Calculated properties

ZrO$_{2}$ (polar orthorhombic Pca2₁) doped with Gd on 6.25% of the cation sublattice and charge-balanced by vacancies on 1.56% of O sites, (111) film, equibiaxial strain +1%, one SQS realization (Zr$_{30}$Gd$_{2}$O$_{63}$), lowest unconstrained path found for polarization switching in 32 f.u.
functional: HSE06 on r2SCAN+rVV10 geometries
remark: not checked against measurements
polarization switching barrier: 10.3 meV per formula unit

HfO$_{2}$ (polar orthorhombic Pca2₁) doped with Mg on 3.12% of the cation sublattice and charge-balanced by vacancies on 1.56% of O sites, biaxially strained (-1%) (001) film, single Hf$_{31}$MgO$_{63}$ SQS, coherent polarization reversal by exchange of the polar and nonpolar spacer layers
functional: DFT (PBEsol)
remark: not checked against measurements
polarization switching barrier: 74.0 meV per formula unit
energy offset of the reversed-polarization state from the starting state, without dopant migration: 21.6 meV per formula unit
spontaneous polarization P$_{s}$ (half the switched charge along c): 54.2 μC cm⁻²

Zn/V co-substituted wurtzite AlN with cation-site fractions of 16.7% Zn and 8.33% V, stress-free, single Al$_{36}$Zn$_{8}$V$_{4}$N$_{48}$ special quasirandom structure, lowest-barrier path found without constraints for polarization reversal in 48 formula units
functional: r2SCAN meta-GGA
remark: not checked against measurements
polarization switching barrier: 85.4 meV per formula unit

polar orthorhombic Hf$_{0.5}$Zr$_{0.5}$O$_{2}$ with Ce substituting for 6.25% of the cations, (001)-oriented film at +1% epitaxial strain, biaxial, one Hf$_{15}$Zr$_{15}$Ce$_{2}$O$_{64}$ special quasirandom structure, uniform switching through the t-phase
functional: DFT (PBEsol)
remark: not checked against measurements; the tetragonal structure is no minimum here, so the path may pass by others
polarization switching barrier: 51.9 meV per formula unit
energy offset of the reversed-polarization state from the starting state, without dopant migration: 2.8 meV per formula unit
spontaneous polarization P$_{s}$ (half the switched charge along c): 48.3 μC cm⁻²

wurtzite AlN doped with Zr (12.5% of cation sites), charge-compensated by cation vacancies (4.17% of cation sites), stress-free, one Al$_{40}$Zr$_{6}$N$_{48}$ SQS, homogeneous ferroelectric reversal along the path through the layered-hexagonal nonpolar reference
functional: HSE06 on r2SCAN+rVV10 geometries
remark: not checked against measurements
polarization switching barrier: 144.6 meV per formula unit

o-ZrO$_{2}$ (Pca2₁, polar) with 1.56% of O sites vacant and uncompensated, uniform P → −P switching, polar ↔ spacer layer conversion, unstressed Zr$_{32}$O$_{63}$ cell
functional: DFT-LDA
remark: not checked against measurements
polarization switching barrier: 39.0 meV per formula unit
energy offset of the reversed-polarization state from the starting state, without dopant migration: 6.1 meV per formula unit
spontaneous polarization P$_{s}$ (half the switched charge along c): 57.3 μC cm⁻²

wurtzite AlN doped with Zr (6.25% of cation sites), charge-compensated by cation vacancies (2.08% of cation sites), stress-free, single Al$_{44}$Zr$_{3}$N$_{48}$ special quasirandom structure, lowest-barrier path found without constraints for polarization reversal in 48 formula units
functional: DFT (PBEsol)
remark: not checked against measurements
polarization switching barrier: 77.1 meV per formula unit

polar orthorhombic HfO$_{2}$ containing Si on 6.25% of the cation sites in a planar arrangement, adjacent cation planes normal to the b axis being filled in turn, stress-free conditions, Hf$_{30}$Si$_{2}$O$_{64}$ computational cell, concerted polarization reversal of the whole cell via the tetragonal state
functional: DFT-LDA
remark: not checked against measurements
polarization switching barrier: 8.2 meV per formula unit
energy offset of the reversed-polarization state from the starting state, without dopant migration: 0.6 meV per formula unit
spontaneous polarization P$_{s}$ (half the switched charge along c): 46.3 μC cm⁻²

Hf$_{0.5}$Zr$_{0.5}$O$_{2}$ (polar orthorhombic Pca2₁) doped with Ba on 6.25% of the cation sublattice and charge-balanced by vacancies on 3.12% of O sites, stress-free, single Hf$_{15}$Zr$_{15}$Ba$_{2}$O$_{62}$ special quasirandom structure, lowest-barrier path found without constraints for polarization reversal in 32 formula units
functional: r2SCAN+rVV10
remark: not checked against measurements; the path passes a structure below both polar states
polarization switching barrier: 22.2 meV per formula unit

polar orthorhombic (space group No. 29) Hf$_{0.5}$Zr$_{0.5}$O$_{2}$ co-substituted with Ga (3.12% of cation sites) and Sc (3.12% of cation sites) plus compensating O-site vacancies (1.56% of O sites), zero pressure, single Hf$_{15}$Zr$_{15}$GaScO$_{63}$ SQS realization, uniform (no nucleation or domain walls) switching through the tetragonal phase
functional: r2SCAN meta-GGA
remark: not checked against measurements
polarization switching barrier: 51.8 meV per formula unit
energy offset of the reversed-polarization state from the starting state, without dopant migration: 30.3 meV per formula unit
spontaneous polarization P$_{s}$ (half the switched charge along c): 46.2 μC cm⁻²

polar orthorhombic Hf$_{0.5}$Zr$_{0.5}$O$_{2}$ with Ge substituting for 6.25% of the cations, (001) film, equibiaxial strain +1%, one SQS realization (Hf$_{15}$Zr$_{15}$Ge$_{2}$O$_{64}$), lowest unconstrained path found for polarization switching in 32 f.u.
functional: r2SCAN+rVV10
remark: not checked against measurements; the path passes a structure below both polar states
polarization switching barrier: 10.3 meV per formula unit

Ca/V co-substituted wurtzite AlN with cation-site fractions of 16.7% Ca and 8.33% V, stress-free, one Al$_{36}$Ca$_{8}$V$_{4}$N$_{48}$ SQS, homogeneous ferroelectric reversal along the path through the layered-hexagonal nonpolar reference
functional: DFT (PBEsol)
remark: not checked against measurements
polarization switching barrier: 181.8 meV per formula unit
energy offset of the reversed-polarization state from the starting state, without dopant migration: 18.0 meV per formula unit
spontaneous polarization P$_{s}$ (half the switched charge along c): 125.3 μC cm⁻²

ZrO$_{2}$ (polar orthorhombic Pca2₁) doped with Sc on 6.25% of the cation sublattice and charge-balanced by vacancies on 1.56% of O sites, film orientation (111), biaxial strain +2%, one Zr$_{30}$Sc$_{2}$O$_{63}$ SQS, switching path: uniform, via Pbcm, oxygen through the cation planes
functional: r2SCAN+rVV10
remark: not checked against measurements
polarization switching barrier: 147.2 meV per formula unit
energy offset of the reversed-polarization state from the starting state, without dopant migration: -3.1 meV per formula unit
spontaneous polarization P$_{s}$ (half the switched charge along c): 70.3 μC cm⁻²
out-of-plane P$_{s}$: 39.9 μC cm⁻²

polar orthorhombic (Pca21) HfO2 with Gd on 12.5% of the cation sites and compensating vacancies on 3.12% of the O sites, stress-free, one quasi-random Hf28Gd4O62 cell, uniform polarization reversal with oxygen crossing the cation planes, through Pbcm
functional: DFT (PBEsol)
remark: not checked against measurements
polarization switching barrier: 174.4 meV per formula unit
energy offset of the reversed-polarization state from the starting state, without dopant migration: 24.1 meV per formula unit
spontaneous polarization P$_{s}$ (half the switched charge along c): 69.4 μC cm⁻²

wurtzite Al0.75Sc0.25N with Y on 16.7% of the cation sites, (0001) film at +2% biaxial strain, one quasi-random Al28Sc12Y8N48 cell, lowest unconstrained path found for polarization reversal in 48 formula units
functional: r2SCAN+rVV10
remark: not checked against measurements
polarization switching barrier: 37.6 meV per formula unit

polar orthorhombic (Pca21) HfO2 with La on 12.5% of the cation sites and Mo on 6.25% of the cation sites, stress-free, one quasi-random Hf26La4Mo2O64 cell, uniform polarization reversal with the polar and spacer layers swapping roles
functional: r2SCAN meta-GGA
remark: not checked against measurements
polarization switching barrier: 19.9 meV per formula unit
energy offset of the reversed-polarization state from the starting state, without dopant migration: 16.0 meV per formula unit
spontaneous polarization P$_{s}$ (half the switched charge along c): 40.7 μC cm⁻²